Computed values

At the PBEsol level, monoclinic Si2GeO6 (C2) shows an average volume per atom of 13 Å³ per atom.

According to PBEsol, tetragonal Mg2AgAlTe4 (I-42m) (-1.5% biaxial strain in the (100) plane) has a harmonic mean of the directional hole effective masses of 0.372 m_e, a strain-induced change in total energy of 1.853 meV atom⁻¹ and an average of the two in-plane principal stresses (tension taken as positive) of -0.627 GPa.

According to HSE06, orthorhombic AgSbSe (Pnma) has a computed direct band gap of 0.679 eV.

According to HSE06, rhombohedral CoNi3GeSi3 (R3) (+3% biaxial strain in the (0001) plane) has an average volume per atom of 12 Å³ per atom.